First-principles data

C replacing O, with added H, close to the interface of the a-SiO2/a-InGaZnO4 heterostructure, model no. 2, distance from interface 1 into the amorphous InGaZnO4: 1.9 Å
functional: hybrid DFT (HSE06)
remark: one site in one model; a metastable level; this method missed its lab check
transition level above valence band of amorphous InGaZnO4 (+2/+1): 1.44 eV

near-interface N_O plus H in an a-Al2O3/a-InGaZnO4 stack, distance from interface 2 into the amorphous InGaZnO4: 0.6 Å
functional: hybrid DFT (HSE06)
remark: one site in one model; a metastable level; the passivant doesn't stay bonded at the defect; includes a wider rearrangement of the stack; an unsure charge correction; this method missed its lab check
transition level above valence band of amorphous InGaZnO4 (+5/+4): 1.58 eV